Calculated properties

Sc2MnNiAu8 in I4/mmm; AM05 (remark: doubtful: it includes the strain energy of another functional's geometry); formation energy: -0.34 eV/atom